In₂ScAlAs₄ in P3m1, No. 156, (112̄0)-oriented surface, t_film = 10.6 Å by PBEsol → electron affinity 3.91 eV
elemental silicon-I, (110)-oriented surface, 3.8-Å-thick slab passivated with hydrogen by LDA → electron affinity 3.17 eV
rock-salt lead monoselenide, (001)-oriented surface, t_film = 12.4 Å by SCAN → electron affinity 3.39 eV [expt.: PbSe (Fm-3m): electron affinity 4.2 eV]
BiSbSe2Te in C2/m, sheet, 2 layers by vdW-DF-cx → electron affinity 4.83 eV
ordered In₀.₅Ga₀.₅P in P3m1, No. 156, (112̄0)-oriented surface, t_film = 6.0 Å by HSE06 → electron affinity 4.15 eV
ordered Ge₀.₂₅Si₀.₇₅ in C2, No. 5, (100)-oriented surface, 10.1-Å-thick slab passivated with hydrogen by PBEsol → electron affinity 3.85 eV
CdGePAs in R3m, No. 160, (112̄0)-oriented surface, t_film = 10.2 Å by r2SCAN → electron affinity 4.75 eV
ordered Mg₀.₅Zn₀.₅Te in P3m1, No. 156, (112̄0)-oriented surface, t_film = 11.2 Å by r2SCAN+rVV10 → electron affinity 3.27 eV
chalcopyrite copper indium selenide, (110)-oriented surface, t_film = 8.2 Å by PBEsol → electron affinity 4.38 eV [expt.: CuInSe2 (chalcopyrite, I-42d): electron affinity 4.6 eV (p-type)]
Sb6SSe2Te6 in Cm, sheet, 1 layer by HSE06@PBE (remark: doubtful) → electron affinity 3.79 eV
HfSeS in P3m1, No. 156, isolated sheet, 4 monolayers by PBE+D3(BJ) (remark: doubtful) → electron affinity 5.05 eV
ordered SnSe₁.₂₅S₀.₇₅ in Cm, No. 8, isolated sheet, 1L by vdW-DF2 (remark: doubtful) → electron affinity 5.56 eV
AlAs, (110) film, about 10 Å thick by PBE → electron affinity 4.51 eV
HfO2 in Pbca, (001) surface, 5.0 Å film by vdW-DF-cx → electron affinity 4.08 eV [expt.: HfO2 (phase not stated): electron affinity 2.7 eV]
CuTe₂I in P2₁/c, No. 14, (110)-oriented surface, t_film = 8.0 Å by HSE06 (remark: doubtful: the step to a band edge, which was taken from another method's bands, may not hold here) → electron affinity 5.25 eV
ordered Si₀.₅Ge₀.₅ in Pmma, No. 51, (001)-oriented surface, 16.8-Å-thick slab passivated with hydrogen by HSE06@PBE → electron affinity 3.52 eV